First-principles data

When a (0 1 0)-oriented surface of Ba2CaMoO6 in C2/m, #12 (8.8 Å thin film) is calculated with DFT (r2SCAN), the IP is 5.34 eV.
When a (1 0 0)-oriented surface of Cs2SnBrI3 in Immm, #71 (14.4 Å thin film) is calculated with DFT-LDA, the IP is 4.83 eV.
When a (10-10)-oriented surface of SrZnO2 in P3121, #152 (11.4 Å thin film) is calculated with DFT-LDA, the IP is 4.21 eV.
We ran HISS on a (1 0 0)-oriented surface of K3VO4 in I-42m, #121 (5.6 Å thin film) and found that its IP is 5.19 eV.